First-principles data

Q: What does HSE06+D3(BJ) give for 2H-TaS2 (-1.5% biaxial strain parallel to (0001))?
A: The lowest optical phonon at the zone centre (negative if imaginary) is 35.93 cm⁻¹.

Task: estimate the SevenNet-l3i5 (machine-learned potential) result for RbAsCl3F (space group P1) (remark: doubtful: it relaxed to a cell whose proportions differ from the given one's by over 8%).
Answer: lowest optical phonon at the zone centre (negative if imaginary) 41.93 cm⁻¹

Task: estimate the HSE result for Cs2VI3F (space group Immm).
Answer: lowest optical phonon at the zone centre (negative if imaginary) 27.66 cm⁻¹

Task: estimate the SevenNet-0 (machine-learned potential) result for kesterite MgCu2SnSe4 (shear strain of +4.5% between the [110] and [001] directions).
Answer: lowest optical phonon at the zone centre (negative if imaginary) 47.14 cm⁻¹

In experiments on unstrained CdS (P63mc), the electronic permittivity is 5.3 and the refractive index is 2.44.
Q: What does r²SCAN give for wurtzite CdS (uniaxial [0001] strain of +1%)?
A: The lowest optical phonon at the zone centre (negative if imaginary) is 42.63 cm⁻¹, the mean electronic relative permittivity is 5.409 and the long-wavelength refractive index (mean over directions) is 2.326.

Task: estimate the MACE-MPA-0 (machine-learned potential) result for Na2LiRhCl6 (space group R3, rhombohedral).
Answer: lowest optical phonon at the zone centre (negative if imaginary) 64.62 cm⁻¹

Task: estimate the GGA-PBEsol result for WVIr2 (space group P4/mmm).
Answer: lowest optical phonon at the zone centre (negative if imaginary) 95.07 cm⁻¹

Task: estimate the r²SCAN result for AlB3NAs3 (space group Pm).
Answer: lowest optical phonon at the zone centre (negative if imaginary) -105.5 cm⁻¹

Task: estimate the HSE result for YTiIr2 (space group P4/mmm, tetragonal).
Answer: lowest optical phonon at the zone centre (negative if imaginary) 87.21 cm⁻¹

Q: What does GGA-PBEsol give for MgMoRuIr (space group F-43m, cubic)?
A: The lowest optical phonon at the zone centre (negative if imaginary) is 138.2 cm⁻¹.

Q: What does MACE-MPA-0 (machine-learned potential) give for In4GaP3As2 (space group R3m, rhombohedral) (uniaxial [11-20] strain of +3%)?
A: The lowest optical phonon at the zone centre (negative if imaginary) is 33.64 cm⁻¹.

Task: estimate the r²SCAN result for CaAuLi (space group Imm2, orthorhombic) (3 GPa).
Answer: lowest optical phonon at the zone centre (negative if imaginary) 55.97 cm⁻¹

Task: estimate the r²SCAN result for BaLiIn3 (space group I-4m2, tetragonal).
Answer: lowest optical phonon at the zone centre (negative if imaginary) 51.51 cm⁻¹

Q: What does r²SCAN give for stannite Cu2CdSnS4 (uniaxial strain ∥ [100]: +3.6%, transverse dimensions constant)?
A: The lowest optical phonon at the zone centre (negative if imaginary) is 61.24 cm⁻¹.

Q: What does MACE-MPA-0+D3(BJ) (machine-learned potential) give for chalcopyrite CuGaTe2 (uniaxial [110] strain of -1.5%)?
A: The lowest optical phonon at the zone centre (negative if imaginary) is 56.43 cm⁻¹.

Task: estimate the r²SCAN+D3(BJ) result for WSCl4 (space group P-1).
Answer: lowest optical phonon at the zone centre (negative if imaginary) 42.97 cm⁻¹

Task: estimate the GGA-PBEsol result for SrPtP (space group P6_3/mmc, hexagonal).
Answer: lowest optical phonon at the zone centre (negative if imaginary) 58.85 cm⁻¹

Task: estimate the PET-OMat-S (machine-learned potential) result for CsKIn2O2 (space group Cm, monoclinic) (shear strain of +2.4% between the [001] and [010] directions).
Answer: lowest optical phonon at the zone centre (negative if imaginary) 48.96 cm⁻¹

Q: What does PET-OMAD-S (machine-learned potential) give for ScZrSnC (space group P-6m2)?
A: The lowest optical phonon at the zone centre (negative if imaginary) is 55.85 cm⁻¹.

Q: What does GGA-PBEsol give for ordered Sc0.75In0.25N (space group I4/mmm, tetragonal) (4.5 GPa)?
A: The lowest optical phonon at the zone centre (negative if imaginary) is 172.3 cm⁻¹, the mean lattice thermal conductivity at 300 K is 19.74 W/(m K), the lattice thermal conductivity across the c axis at 300 K is 20.84 W/(m K), the lattice thermal conductivity along the c axis at 300 K is 17.55 W/(m K) and the mean lattice thermal conductivity at 300 K with a single isotope of each element is 19.77 W/(m K).

Task: estimate the optB88-vdW result for Ag2Pt3Zn (space group P4/mmm, tetragonal).
Answer: lowest optical phonon at the zone centre (negative if imaginary) 45.57 cm⁻¹

Experimentally, unstrained BN (cubic, F-43m) has a thermal conductivity of 6 W/(cm K) (300 K) and a thermal conductivity of 760 W/(m K) (300 K).
Task: estimate the r²SCAN result for c-BN (uniaxial [001] strain of +2.4%).
Answer: lowest optical phonon at the zone centre (negative if imaginary) 1007 cm⁻¹, mean lattice thermal conductivity at 300 K 757.4 W/(m K), lattice thermal conductivity across the c axis at 300 K 761.2 W/(m K), lattice thermal conductivity along the c axis at 300 K 749.9 W/(m K) and mean lattice thermal conductivity at 300 K with a single isotope of each element 1689 W/(m K)

Q: What does GFN1-xTB (tight binding) give for InGa5As6 (space group P31m, trigonal)?
A: The lowest optical phonon at the zone centre (negative if imaginary) is 40.40 cm⁻¹.

Q: What does r²SCAN give for CdB2PbO6 (space group R-3, rhombohedral)?
A: The lowest optical phonon at the zone centre (negative if imaginary) is 116.2 cm⁻¹, the mean electronic relative permittivity is 4.085, the long-wavelength refractive index (mean over directions) is 2.021 and the birefringence (extraordinary less ordinary index) is -0.217.